DFT results

DFT-r2SCAN gives vacancy-mediated Co diffusion in osmium (P63/mmc) (replacing osmium, with an osmium-site vacancy as its partner) a Bader charge of Co (in the lowest state) of 0.24 e, a magnetic moment of Co (in the lowest state) of 1.06 μB, a relaxation volume (in the lowest state) of -7.2 Å³ and a shortest Co-Os distance (in the lowest state) of 2.64 Å.
DFT-r2SCAN predicts that interstitial Co (Co_i) diffusion in Nb4N3 (I4/mmm) has a Bader charge of Co (at the transition state) of -0.07 e, a magnetic moment of Co (at the transition state) of 0.0 μB, a relaxation volume (at the transition state) of 18.2 Å³, a shortest Co-N distance (at the transition state) of 1.82 Å and a shortest Co-Nb distance (at the transition state) of 2.06 Å.
DFT-r2SCAN gives interstitial Co in MoC (P-6m2) a Bader charge of Co of -0.15 e, a magnetic moment of Co of 0.0 μB, a relaxation volume of 13.2 Å³, a shortest Co-C distance of 1.83 Å and a shortest Co-Mo distance of 2.32 Å.
DFT-r2SCAN gives an added Co atom in a-Si3N4 (defect charge +1, energetically preferred site of each cell, arithmetic mean over cells) (remark: a learned potential made the glass; the guest binds to a flaw of the glass in some cells) a Bader charge of Co of 0.73 e and a net spin moment of 2 μB.
r²SCAN on r²SCAN+rVV10 geometries predicts that a surface Co atom (bonded to 9 Co, and to Cl of the adsorbate; 0.1 Å above the adsorbate-free surface's top heavy atom; one of 7 alike) beside the adsorbed product of the step MoOCl4 → MoOCl3* + Cl* on bare Co(0001) slab (adsorbed at an areal density of 1.19/nm²) (remark: the product may have lower forms) has a Bader charge of Co (ground state) of 0.14 e, a Bader charge of Co (with the core hole, counting its charge) of 0.01 e, a local spin moment of Co (ground state) of 1.86 μB, a local spin moment of Co (with the core hole) of 0.53 μB and a range of the initial-state Co 2p3/2 shifts over the like atoms (highest less lowest) of 0.08 eV.
r²SCAN on r²SCAN+rVV10 geometries predicts that a surface Co atom (bonded to 7 Si, and to In of the adsorbate; 0.6 Å below the adsorbate-free surface's top heavy atom) beside reacted InCl3 (split into Cl2In (on Co and Si) and Cl (on Co and Si)) on clean CoSi2(111) surface with Si–Co–Si trilayer termination (adsorbed at an areal density of 0.91/nm²) (remark: other products may be lower) has a Bader charge of Co (ground state) of -1.07 e and a Bader charge of Co (with the core hole, counting its charge) of -0.77 e.
DFT-r2SCAN gives Co_C in dimolybdenum carbide (Pbcn) a Bader charge of Co of -0.67 e, a magnetic moment of Co of 0.0 μB, a relaxation volume of 8.2 Å³ and a shortest Co-Mo distance of 2.16 Å.
r²SCAN+rVV10 predicts that one Co atom on free-standing monolayer 1H-WS2 with one S vacancy in the upper face (where it lands from below) has a Bader charge of Co of 0.61 e, a Hirshfeld moment of Co of 1.58 μB, a net spin moment of 1 μB, a shortest Co-S distance of 2.13 Å and a shortest Co-W distance of 2.59 Å.